Computed values

1. pentaniobium trisilicide (space group P63/mcm, No. 193), Mn on the Nb site (8-fold site), substitution level 1/20: MS-PBEl (remark: doubtful: it includes the strain energy of another functional's geometry) substitution energy E_sub 0.59 eV
2. Ti4SiC2S (space group P-6m2), P substituting for C, 1 in 8: DFT (LDA) (remark: doubtful: it includes the strain energy of another functional's geometry) substitution energy E_sub 0.93 eV
3. HgSbTeI (space group Cm, No. 8), Ga on the Hg site, substitution level 1/6: DFT-r2SCAN substitution energy E_sub 0.57 eV
4. Ba4Ga2O (space group P21/m, No. 11), Si on the Ga site (7-fold site), substitution level 1/8: PET-OMat-S (machine-learned potential) substitution energy E_sub 0.13 eV